Calculations on Sb at the Si position in andalusite (Al₂SiO₅) (1/4 substitution) with AM05 (remark: doubtful: it includes the strain energy of another functional's geometry) yield a substitution energy of 7.06 eV.

With rMS-RPBEl, we obtain for Cd at the Mg position in Mg₂YPd₅ in I4/mmm (1/8 substitution) (remark: doubtful: it includes the strain energy of another functional's geometry) a substitution energy of 0.63 eV.

Calculations on S at the I position (site 2 of 3) in ZrI₂Cl in Amm2 (1/16 substitution) with rVV10 yield a substitution energy of -0.55 eV.

Calculations on Li at the Ag position in AgAsO₃ in R3̄ (1/8 substitution) with r2SCAN yield a substitution energy of -3.31 eV.

Calculations on Rh at the Zr position in B1 ZrC (1/16 substitution) with PBEsol yield a substitution energy of 4.49 eV.

Calculations on Al at the In position in ordered In₀.₅Ga₀.₅Sb in Pmc2₁ (1/8 substitution) with r2SCAN yield a substitution energy of -0.06 eV.

Calculations on Ge at the Al position in MgAu₄Zn₂Al in R3̄m (1/4 substitution) with MACE-MPA-0 (machine-learned potential) yield a substitution energy of 1.10 eV.

With PBEsol, we obtain for Si at the Sn position in SnPSe₃ in P2₁/c (1/8 substitution) a substitution energy of 1.28 eV.

Calculations on Se at the Te position (site 1 of 5) in Mg₂Cd₂ZnTe₅ in Cm (1/15 substitution) with LDA (remark: doubtful: it includes the strain energy of another functional's geometry) yield a substitution energy of -0.66 eV.

With r2SCAN+SOC, we obtain for Si substituting for Ge in Sc5Ge2Te2 in Cmce (1 in 8) (remark: doubtful: it includes the strain energy of another functional's geometry) a substitution energy of 0.17 eV.

Calculations on Fe at the Ni position in Heusler VNi₂Al (1/16 substitution) with r2SCAN+rVV10 (remark: doubtful) yield a substitution energy of 0.18 eV.

Calculations on Sb at the Se position (site 1 of 4) in ordered PtSe₁.₆Te₀.₄ in P1̄ (1/16 substitution) with r2SCAN+D3(BJ) yield a substitution energy of -0.01 eV.

With r2SCAN+SOC, we obtain for Ti at the In position in In₆GaN₇ in R3̄ (1/12 substitution) (remark: doubtful: it includes the strain energy of another functional's geometry) a substitution energy of -2.54 eV.

With rVV10, we obtain for I substituting for Te (site 6 of 7) in Mo3VSeTe7 in P3m1 (1 in 21) (remark: doubtful) a substitution energy of -0.42 eV.

With LDA, we obtain for Ge at the P position (site 2 of 2) in CsSiP₂O₇F in P2₁ (1/8 substitution) (remark: doubtful: it includes the strain energy of another functional's geometry) a substitution energy of 5.18 eV.

With r2SCAN+rVV10, we obtain for Au at the Pt position (4-fold site) in Sr₂RuPt₃Ge₄ in P4̄m2 (1/9 substitution) (remark: doubtful: it includes the strain energy of another functional's geometry) a substitution energy of 1.24 eV.